First-principles data

r2SCAN meta-GGA predicts that a neutral Va_{Ge} center (next to 4 Sn) in orthorhombic ordered Si₀.₅Ge₀.₂Sn₀.₃ (space group Imm2) (calculated in a cell of 30 atoms) has a mean outward relaxation of the nearest neighbours around the defect of -0.331 Å and a largest displacement of a host atom of 0.412 Å.
DFT (PBEsol) gives a (112̄0) slab of rhombohedral V₄W intermetallic (space group R3̄m) (8.5 Å thick layer) a workfunction of 4.85 eV.
HSE06 hybrid DFT predicts that Zn substituting for Tl in PdTl2Br2Cl4 (space group I4/mmm) (1 in 8) (remark: doubtful: it includes the strain energy of another functional's geometry) has a substitution energy of 1.30 eV.
r2SCAN meta-GGA gives a (0001) slab of hexagonal TiCo₃ intermetallic (space group P6₃/mmc) (14.4 Å thick layer) (remark: doubtful) a density of electronic states g(E) within roughly 0.2 eV on either side of the Fermi level of 0.793 states/eV per atom, a spin polarization P close to the Fermi level of -73.54 % and a maximum site-projected spin moment of 1.577 μB.
PET-OMAD-S (machine-learned potential) predicts that LaAg2Zn (space group R-3m) has an elastic stiffness constant C44 of 18.62 GPa, a ν (Hill average) of 0.364, a v_L (polycrystal) of 3.366 km s⁻¹, a polycrystalline transverse sound velocity of 1.558 km s⁻¹ and an elastic-constant Debye temperature T_D of 186.2 K.
r2SCAN meta-GGA predicts that tetragonal Zr₃Au₂In intermetallic (space group P4/mmm) has a lattice constant a of 3.128 Å and a unit-cell edge length c of 12.45 Å.
PET-OMat-S (machine-learned potential) predicts that a Ru_{Rh} center in Rh (substituted fraction x = 1/27) has a substitution energy of -0.01 eV.
SCAN+rVV10 predicts that HfTiO4 (space group Pnc2) has a theoretical largest energy gap near the Fermi level of 3.634 eV and a theoretical E_gap (HOMO-LUMO) of 3.634 eV. Measurements on HfTiO4 (orthorhombic, Pbcn) find an optical gap of 3.42 eV (film, annealed, indirect allowed transition, XPS Hf:Ti 0.38:0.62, optical absorption).
HSEsol gives the (100) surface of Pb4SnSe2Te3 (space group I4mm) (4.4 Å film) an EA of 3.35 eV.
DFT (PBEsol) predicts that rhombohedral CHf₆N₆Zr (space group R3m) has a density of electronic states g(E) within roughly 0.4 eV on either side of the Fermi level of 0.283 states/eV per atom.
r2SCAN meta-GGA predicts that a Pd_{Ag} center (site 1 of 2) in triclinic Ag₄Al₅ intermetallic (space group P1̄) (substituted fraction x = 1/16) has a lattice constant a of 4.946 Å, a b lattice parameter of 4.987 Å, a unit-cell edge length c of 7.293 Å, an average of the 12 shortest interatomic distances from the doping site of 2.813 Å and a relative variation of the volume per atom of -0.783 %.
r2SCAN meta-GGA gives HfVTa4Si4 (space group P4/m) a density of electronic states g(E) within roughly 0.4 eV on either side of the Fermi level of 0.494 states/eV per atom and a mixing enthalpy with respect to P4/mbm VTa₂Si₂ and P4/mbm HfTa₂Si₂ of 25.12 meV per atom.
r2SCAN meta-GGA predicts that orthorhombic TaNb₂W₂Mo intermetallic (space group Amm2) has a density of electronic states g(E) within roughly 0.2 eV on either side of the Fermi level of 0.626 states/eV per atom.
N12 gives tetragonal AgSn intermetallic (space group I4/m) (remark: doubtful: it includes the strain energy of another functional's geometry) an E_f of 0.01 eV/atom.
r2SCAN+SOC gives the (010) surface of TiTaMo4 (space group Cmmm) (4.8 Å film) (remark: doubtful: it includes the strain energy of another functional's geometry) a surface formation energy of 3.87 J m⁻².
WC predicts that the (11-20) surface of Ga5N2PAs2 (space group R3m) (7.3 Å film) has an EA of 4.11 eV.
DFT (PBEsol) gives an As_{O} center (4-fold site) in A-type O₃Y₂ (space group P3̄m1) (11.1% As doping) a net μ_spin per cell of 1 μB and a maximum site-projected spin moment of 0.358 μB.
DFT-LDA gives tetragonal silver copper tin sulfide (Ag₂CuSnS₄) (space group I4̄) (remark: doubtful: it includes the strain energy of another functional's geometry) an E_f of -0.29 eV/atom.
r2SCAN meta-GGA predicts that a Pb_{Ag} center in monoclinic AgCsS₃Te (space group P2₁/c) (substituted fraction x = 1/4) has a lattice constant a of 7.954 Å, a b lattice parameter of 10.95 Å, a unit-cell edge length c of 9.223 Å, an average of the 4 shortest interatomic distances from the doping site of 2.865 Å and a relative variation of the volume per atom of 4.065 %.
vdW-DF2 gives triclinic NbS₂Se₂Sn (space group P1̄) a density of electronic states g(E) within roughly 0.4 eV on either side of the Fermi level of 0.393 states/eV per atom.
HSE06 hybrid DFT gives monoclinic Cd₅S₂Se₂Te (space group Cm) a lattice constant a of 22.53 Å, a b lattice parameter of 4.328 Å, a unit-cell edge length c of 6.101 Å, a density of 5.286 g/cm³, an average distance from each atom to its closest neighbor of 2.610 Å and a lattice parameter β (conventional cell) of 105.7 degrees.
DFT (PBEsol) predicts that a Pd_{Ir} center (site 1 of 2) in hexagonal BaIr intermetallic (space group P6₃/mmc) (substituted fraction x = 1/16) has a substitution energy of -0.56 eV.
HSE06 hybrid DFT gives a slab cut parallel to the (101̄0) plane of Nb₂IrAl₃ intermetallic (slab thickness of about 9 Å, indexed in the ordered cell, Al atoms nearest the surface replaced with Cu) a workfunction of 4.10 eV.
r2SCAN meta-GGA predicts that the (110) surface of FeAuSb4 (space group P2/m) (9.4 Å film) has a surface formation energy of 0.60 J m⁻².
AM05 predicts that monoclinic CuGaSTe (space group Cc) has a theoretical bandgap of 0.54 eV.
HSE06 hybrid DFT gives a neutral Va_{Ga} center (site 3 of 4) in orthorhombic As₃Ga₆P₂Sb (space group Pmm2) (calculated in a cell of 24 atoms) a theoretical largest energy gap near the Fermi level of 0.874 eV and a theoretical E_gap (HOMO-LUMO) of 0.000 eV.
revTPSS predicts that a two-dimensional structure of As₂SSc₂Te₅ (remark: doubtful) has an EA of 4.56 eV.
DFT (PBEsol) predicts that a Pb_{Ge} center (site 1 of 2) in ST12 Ge (substituted fraction x = 1/48) has a theoretical largest energy gap near the Fermi level of 0.387 eV and a theoretical E_gap (HOMO-LUMO) of 0.387 eV.
DFT (PBEsol) gives a Ca_{Cu} center in T′-CuLa₂O₄ (space group I4/mmm) (substituted fraction x = 1/5) a substitution energy of -4.13 eV.
DFT (PBEsol) gives tetragonal barium copper nitride (Ba₂CuN₂) (space group I4/mmm) an average volume per atom of 20.6 Å³ per atom.
SevenNet-l3i5 (machine-learned potential) predicts that tetragonal zirconium bismuth oxide (Zr₂BiO₂) (space group I4/mmm) has an E_f of -2.03 eV/atom.
r2SCAN meta-GGA predicts that a Te_{Sb} center (next to 1 Al and 3 Ga) in monoclinic Al₃As₆Ga₅Sb₂ (space group Pm) (substituted fraction x = 1/4) has a lattice constant a of 8.228 Å, a b lattice parameter of 4.121 Å, a unit-cell edge length c of 12.26 Å, an average of the 4 shortest interatomic distances from the doping site of 2.715 Å and a relative variation of the volume per atom of 1.002 %.